Simulation summary

- Mo(110), with half a layer of O in threefold hollows (2×1), surface Mo atom (bonded to 2 O and 10 Mo, and to Cl of the adsorbate; 1.1 Å below the adsorbate-free surface's top heavy atom) beside reacted SiCl4 (split into Cl3Si (on O) and Cl (on Mo)), coverage 0.89 per nm²: RPBE ΔSCF on r²SCAN+rVV10 geometries (remark: its lab check passed, but had no case like this; other products may be lower) Mo 3d5/2 core-level binding energy (CLBE, Fermi-level reference, aligned to one measured peak) 228.26 eV, Mo 3d5/2 binding energy shift relative to the substrate peak 0.36 eV